Simulation summary

Calculations on HgK2Se4 [I-42d] with r2SCAN yield a D_calc of 3.09 g/cm3, a ΔE vs. competing phases of 101 meV/atom and a cohesive energy of the solid of 2.41 eV atom⁻¹.

With r2SCAN+rVV10, we obtain for Zn2SiS4 [Pmn21] a D_calc of 3.36 g/cm3 and a cohesive energy of the solid of 3.80 eV atom⁻¹.

With r2SCAN, we obtain for Pt3MgLi2O8 [R-3m] a D_calc of 7.92 g/cm3, a ΔE vs. competing phases of -30 meV/atom and a cohesive energy of the solid of 4.57 eV atom⁻¹.

Calculations on Cs4PtI2 [Cmmm] with PBE yield a D_calc of 3.48 g/cm3 and a cohesive energy of the solid of 2.48 eV atom⁻¹.

With r2SCAN, we obtain for BeLiKF4 [P31c] a D_calc of 2.32 g/cm3, a ΔE vs. competing phases of -1 meV/atom and a cohesive energy of the solid of 4.72 eV atom⁻¹.

With r2SCAN+rVV10, we obtain for Zr3N2Se2Br2 [P-3m1] a D_calc of 5.40 g/cm3, a ΔE vs. competing phases of 13 meV/atom and a cohesive energy of the solid of 5.80 eV atom⁻¹.

With PBEsol, we obtain for Ni3Fe2S2 [R-3m] a D_calc of 6.61 g/cm3 and a DOS at EF of 1.06 per eV per atom.

With r2SCAN+rVV10, we obtain for BeB2O4 [Ibam] a D_calc of 2.33 g/cm3 and a cohesive energy of the solid of 6.66 eV atom⁻¹.

Calculations on CuY3Li2Ge3 [R3m] with r2SCAN yield a D_calc of 5.19 g/cm3, a cohesive energy of the solid of 4.19 eV atom⁻¹ and a DOS at EF of 0.132 per eV per atom.

Calculations on Rb2BaW2O8 [R-3m] with r2SCAN yield a D_calc of 5.59 g/cm3, a ΔE vs. competing phases of -1 meV/atom and a cohesive energy of the solid of 5.85 eV atom⁻¹.

Calculations on CuBiF6 [C2/m] with r2SCAN yield a D_calc of 6.19 g/cm3, a ΔE vs. competing phases of 75 meV/atom and a cohesive energy of the solid of 3.49 eV atom⁻¹.

Calculations on BiF3 [Ama2] with PBEsol yield a D_calc of 8.04 g/cm3. When BiF3 (phase not stated) is measured, the density is 8.25 g/cm³ (293 K).